Simulation summary

| compound | space group | system | method | remark | surface energy [J/m²] |
|---|---|---|---|---|---|
| Zn2TaN3(100) surface | Cmc21, #36 | 4.9 Å film | SCAN+rVV10 | doubtful: it includes the strain energy of another functional's geometry | 1.33 |
| Y5Sc4Rh4(110) surface | I4/m, #87 | 8.3 Å film | HSE06 | doubtful: it includes the strain energy of another functional's geometry | 1.17 |